Simulation summary

At the HSE06+BSE level, Cs2O8IBr (space group No. 119) shows an E_b (lowest direct exciton) of 2.808 eV and a first bright exciton energy E_X of 3.205 eV.